CaReO4Cl·2H2O (Cmcm); r2SCAN; nearest neighbours (O–H): 0.98 Å; nearest neighbours (Re–O): 1.72 Å; nearest neighbours (H–Cl): 2.17 Å; nearest neighbours (Ca–O): 2.36 Å